First-principles data

zinc-blende ZnS, uniaxial [001] strain of +2%, laterally clamped; r2SCAN+D4; E_strain: 2.608 meV per atom; uniaxial tensile stress (negative in compression): 2.143 GPa
Ge5SSe3Te (R3m, rhombohedral); HSEsol+SOC; computed band gap E_g: 0.51 eV
CdAg2SiS3Te (Cm, monoclinic); mTASK; computed band gap E_g: 2.01 eV
ZnCdMg2O4 (I-42m, tetragonal); PET-OMAD-S+D3(BJ) (machine-learned potential); average volume per atom: 12.6 Å3/atom